Calculated properties

| Compound | Space group | System | Functional | Remark | Cell volume per atom [Å³ per atom] |
|---|---|---|---|---|---|
| GaAl2Sc2N5 | R-3m | - | AM05 | - | 9.7 |
| Au3Ca4Sb | I4/mmm | - | DFT-PBEsol | - | 23.9 |
| AgLi2AsSeS3 | Cm | -1.2% biaxial strain in the (100) plane | MACE-MPA-0 (machine-learned potential) | - | 22.2 |
| PdCr2S6 | P-31m | at 2 GPa | MACE-MPA-0 (machine-learned potential) | doubtful: it relaxed to a cell whose proportions differ from the given one's by over 8% | 17.7 |
| Cd5OTe4 | I-4m2 | -3.6% uniaxial strain along [001] | SevenNet-0+D3(BJ) (machine-learned potential) | doubtful: it relaxed to a cell whose proportions differ from the given one's by over 8% | 29.9 |
| Sn7Si5 | Pm | - | GFN1-xTB (tight binding) | - | 27.8 |
| Ti2TaS2Se4 | P3m1 | - | rev-vdW-DF2 | - | 21.5 |
| MnNi2 | P-3m1 | - | MEAM (force field) | not the ground state; doubtful | 11.6 |
| Sn3SeTe2 | P-3m1 | -1% uniaxial strain along [0001] | DFT-PBEsol | - | 29.3 |
| Ca2SrTe3 | C2/c | - | MACE-MPA-0 (machine-learned potential) | - | 34.5 |
| ScCs2Cl5 | P4/mmm | - | BLYP | - | 40.5 |
| antifluorite dimagnesium germanide | Fm-3m | - | PBEsol+D3(BJ) | - | 20.7 |